Within optB88-vdW, a (001) film of TaPt2 (about 8 Å thick ({11-20} on the underlying hexagonal axes), with V for the outermost Ta) is found to have an average DOS within approximately ±0.2 eV of the Fermi level of 0.697 states/eV per atom. Within r2SCAN, a neutral S vacancy (site 6 of 6) in Cd7ZnS6Se2 (P3m1) (48-atom cell) is found to have a computed largest energy gap near the Fermi level of 1.330 eV and a computed energy separation between the highest filled and lowest empty states of 1.330 eV.